Computed values

MACE-MPA-0 (machine-learned potential) run on O6Rh2Sr [P-31m] finished: incompressibility = 81 GPa
EAM (force field) run on CuPt8 [I4/mmm] finished: Hill shear modulus = 72.42 GPa, E_VRH = 200.0 GPa, elastic modulus C11 = 386.7 GPa, elastic modulus C12 = 205.5 GPa, elastic modulus C13 = 246.4 GPa, elastic modulus C33 = 350.4 GPa
r2SCAN meta-GGA run on CoFeMn2Ni2 [P3m1], sheared by +4.5% between the [11-20] and [1-100] axes finished: total magnetic moment per atom = 2.26 Bohr magnetons per atom
PET-OMat-S (machine-learned potential) run on Hg2Mg2S5Zn [R3m] (remark: without LO-TO splitting) finished: highest phonon wavenumber at q = 0 (without LO–TO splitting) = 372 cm⁻¹
HSE06 hybrid DFT run on HgPbSe4Zn2 [P3m1] finished: ρ_calc = 6.277 g/cm3, mean nearest-neighbor separation = 2.597 Å, cell parameter a = 4.185 Å, lattice parameter c = 14.90 Å, average Hg-site bond length (4 nearest neighbors) = 2.634 Å
DFT (PBEsol) run on CsP3Zn4 [R-3m] finished: ρ_calc = 4.877 g/cm3, mean nearest-neighbor separation = 2.511 Å, cell parameter a = 4.011 Å, lattice parameter c = 35.72 Å, average Cs-site bond length (18 nearest neighbors) = 3.789 Å
PET-MAD-S 1.6 (machine-learned potential) run on In2Lu6O [Fm-3m], ε_biax = +1% in the (001) plane finished: mean atomic volume = 23.1 A^3/atom
DFT (PBEsol) run on Fe2Ga5Sr [Immm] finished: total magnetic moment per atom = 0.27 Bohr magnetons per atom
PET-MAD-S 1.6 (machine-learned potential) run on Cl6TlW [F-43m] finished: incompressibility = 12 GPa
HSE06 hybrid DFT run on Al5AsN3P [C222] finished: formation enthalpy = -0.91 eV atom⁻¹
DFT (PBEsol) run on Co4CuZr [F-43m], tetrahedral spin order finished: mean nearest-neighbor separation = 2.474 Å
mTASK run on C18H14N2S4 [P2_1/c], ε_biax = +1% in the (100) plane (remark: doubtful) finished: hole eff. mass (directional harmonic avg.) = 6.020 mₑ
DFT (PBEsol) run on F6IrLiRb [P312] finished: formation enthalpy = -2.16 eV atom⁻¹
HSE06 hybrid DFT run on PdTa4 [I4/m], at a pressure of 7.5 GPa finished: mean atomic volume = 16.9 A^3/atom
TASK run on AlAsGaSb [Pmm2] finished: threshold energy for strong absorption (10 per micrometer) = 2.463 eV, 589 nm reflectivity = 30.21 %, refractive index n (λ = 589 nm) = 3.430, Im(ñ) at 589 nm = 0.190, refractive index n (λ = 193 nm) = 1.552, Im(ñ) at 193 nm = 2.697
LAK run on Zr4ZnC2Bi [P-6m2] finished: mean atomic volume = 18.6 A^3/atom